the aqueous reaction of water with the SiO₂ model cluster Si(OSiH₃)(OH)₂-OSiH₃ that breaks the Si–O bond (pure water, 3 explicit water molecules added, via the associative pathway) was studied in ωB97M-V/SMD//B3LYP-D4 (remark: this method missed its lab check), where its electronic energy of the pre-reaction complex with respect to the separated reactants equals -41.8 kJ/mol, its electronic energy of the first saddle point (Si–O bond formation) measured from the separated reactants equals -4.3 kJ/mol, its first-intermediate (adduct) electronic energy relative to the free reactants equals -12.7 kJ/mol, its second-step (2 H transfers) transition-state electronic energy relative to the reactants at infinite separation equals 21.3 kJ/mol, its ΔE_elec of INT2 (adduct) vs. separated reactants equals 18.5 kJ/mol and its TS3 electronic energy (H transfer, vs. free reactants) equals 16.4 kJ/mol.
Within ωB97M-V/SMD//B3LYP-D4, the reaction in water of the OH⁻ anion with the silicon nitride model compound Si(NH₂)₂F-NHSiH₃ to break the Si–N bond (3 additional explicit water molecules, 1 M etchant, associative mechanism) (remark: this method missed its lab check) is found to have an electronic energy of the pre-reaction complex with respect to the separated reactants of -34.5 kJ/mol, an electronic energy of the first saddle point (Si–O bond formation) measured from the separated reactants of -15.2 kJ/mol, a first-intermediate (adduct) electronic energy relative to the free reactants of -94.3 kJ/mol, an Eel(TS2, H transfer) − Eel(separated reactants) of -48.6 kJ/mol, a ΔE_elec of INT2 (adduct) vs. separated reactants of -55.3 kJ/mol and an electronic energy of TS3 (Si–N bond cleavage and H transfer) relative to separated reactants of -52.7 kJ/mol.
the aqueous cleavage of the Si-N bond of SiH(NH2)2-NHSiH3 (a cluster model of hydrogen-rich nitride or polysilazane) by water (helped by H3PO4) (3 further explicit waters, etchant at 1 mol/L, associative path) was studied in ωB97M-V/SMD//B3LYP-D4 (remark: this method missed its lab check), where its electronic energy of the pre-reaction complex with respect to the separated reactants equals -67.4 kJ/mol, its electronic energy of the first saddle point (Si–O bond formation) measured from the separated reactants equals -64.7 kJ/mol, its first-intermediate (adduct) electronic energy relative to the free reactants equals -103.4 kJ/mol, its second-step (2 H transfers) transition-state electronic energy relative to the reactants at infinite separation equals -70.2 kJ/mol, its ΔE_elec of INT2 (adduct) vs. separated reactants equals -149.1 kJ/mol and its Eel(TS3, Si–O forming) − Eel(separated reactants) equals -113.8 kJ/mol.
Within ωB97M-V/SMD//B3LYP-D4, the aqueous cleavage of the Si-O bond of Si(OSiH3)2(CH3)-OSiH3 (a cluster model of a low-k organosilicate) by water (helped by HF) (3 further explicit waters, etchant at 1 mol/L, direct path with no adduct) (remark: this method missed its lab check) is found to have an electronic energy of the pre-reaction complex with respect to the separated reactants of -30.4 kJ/mol, an electronic energy of the transition state relative to the separated reactants (Si-O forms, Si-O breaks and 5 H transfers) of 40.4 kJ/mol and an electronic energy of the product complex relative to the isolated reactants of -22.4 kJ/mol.
Within ωB97M-V/SMD//B3LYP-D4, the aqueous cleavage of the Si-O bond of Si(OH)3-OSi(OH)3 (a cluster model of SiO2) by F⁻ (1 further explicit water, etchant at 1 mol/L, associative path) (remark: this method missed its lab check; with so few waters the separated reactants lie too high, so the etchant seems too reactive) is found to have an electronic energy of the pre-reaction complex with respect to the separated reactants of -98.9 kJ/mol, an electronic energy of the first saddle point (Si–F bond formation) measured from the separated reactants of -73.7 kJ/mol, an electronic energy of the adduct intermediate relative to the separated reactants of -93.6 kJ/mol, a ΔE_elec of the Si–O bond-breaking transition state TS2 vs. separated reactants of -46.4 kJ/mol and an electronic energy of the product complex relative to the isolated reactants of -68.1 kJ/mol.
the aqueous cleavage of the Si-O bond of Si(OH)3-OAs(OH)2 (a cluster model of arsenic-doped oxide) by water (pure water, 3 explicit water molecules added, via the associative pathway) was studied in ωB97M-V/SMD//B3LYP-D4 (remark: this method missed its lab check), where its electronic energy of the pre-reaction complex with respect to the separated reactants equals -48.1 kJ/mol, its electronic energy of the first saddle point (Si–O bond formation) measured from the separated reactants equals -3.5 kJ/mol, its first-intermediate (adduct) electronic energy relative to the free reactants equals -11.0 kJ/mol, its Eel(TS2, H transfer) − Eel(separated reactants) equals 16.5 kJ/mol, its ΔE_elec of INT2 (adduct) vs. separated reactants equals 9.7 kJ/mol and its electronic energy of TS3 (Si–O bond cleavage and H transfer) relative to separated reactants equals 27.3 kJ/mol.
the aqueous cleavage of the Sn-O bond of Sn(OH)3-OZn(OH)(H2O)2 (a cluster model of an oxide of In, Ga, Zn or Sn, such as IGZO or ITO) by H2O2 (keeping its O-O bond) (3 further explicit waters, etchant at 1 mol/L, a path on which the metal first binds the new group) was studied in ωB97M-V/SMD//B3LYP-D4 (remark: this method missed its lab check; includes the metal's uptake of water; the metal may hold too few waters; forms with a further bridge, which can be much lower, were left out), where its electronic energy of the pre-reaction complex with respect to the separated reactants equals -157.4 kJ/mol, its TS1 electronic energy relative to infinitely separated reactants (Sn-O bond forming, H transferring) equals -130.0 kJ/mol, its electronic energy of the 1st intermediate (target bond intact, non-water ligand added to the metal) minus the sum of the electronic energies of the isolated reactants equals -172.9 kJ/mol, its second-step (2 H transfers) transition-state electronic energy relative to the reactants at infinite separation equals -102.8 kJ/mol, its second-intermediate electronic energy (bond not yet cleaved, incoming non-water group coordinated to the metal, zero at infinitely separated reactants) equals -115.7 kJ/mol and its ΔE(TS3, Sn–O cleavage) relative to isolated reactants equals -105.9 kJ/mol.
hydrolysis of Zr(OH)₃–OZr(OH)₃ (a cluster mimicking ZrO₂) at the Zr–O bond promoted by NH₃(aq) (hydrolysis in 1 M etchant with 3 extra explicit solvent waters) was studied in ωB97M-V/SMD//B3LYP-D4 (remark: this method missed its lab check; includes the metal's uptake of water; the metal may hold too few waters; forms with a further bridge, which can be much lower, were left out), where its electronic energy of the pre-reaction complex with respect to the separated reactants equals -153.2 kJ/mol, its Eel(TS) − ΣE_el(isolated reactants) for Zr–O cleavage equals -112.5 kJ/mol and its electronic energy of the product complex relative to the isolated reactants equals -110.1 kJ/mol.